DFT results

According to r2SCAN, ScC in Pnma has a modulus of rigidity (G) of 103 GPa and a Young's modulus E of 254 GPa.
At the r2SCAN level, NaCsSbClF₆ in No. 36 shows a modulus of rigidity (G) of 15 GPa and a Young's modulus E of 37 GPa.
According to r2SCAN, InRe3N6 in P-62m has a modulus of rigidity (G) of 74 GPa and a Young's modulus E of 197 GPa.
According to r2SCAN, Zn₄KP₃ in No. 166 has a modulus of rigidity (G) of 36 GPa and a Young's modulus E of 89 GPa.
At the r2SCAN level, Hf₄AsN₄Te in No. 194 shows a modulus of rigidity (G) of 70 GPa and a Young's modulus E of 182 GPa.
According to r2SCAN+rVV10, HfPo2 in P-3m1 has a modulus of rigidity (G) of 18 GPa and a Young's modulus E of 44 GPa.
According to r2SCAN, TiGeSi₁₀N₁₆ in No. 6 has a modulus of rigidity (G) of 107 GPa and a Young's modulus E of 279 GPa.
At the r2SCAN level, Ir₃Os₇La₁₀Si₁₀ in No. 25 shows a modulus of rigidity (G) of 48 GPa and a Young's modulus E of 120 GPa.